1. product complex of the gas-phase protolysis Rh(C2H4)2Cp + CH3CH2OH → Rh(CH3CH2O)(C2H4)2 + CpH, multiplicity = 1: ωB97X-D3(BJ) Rh–C distance (bond broken in the reaction) 2.21 Å, Mayer bond order of the Rh–C bond broken in the reaction 1.10, H–O distance (bond broken in the reaction) 4.75 Å, Mayer bond order of the H–O bond broken in the reaction 0.00, separation of the rhodium and oxygen atoms between which the reaction forms a bond 1.96 Å, Mayer bond order of the Rh–O bond formed in the reaction 0.60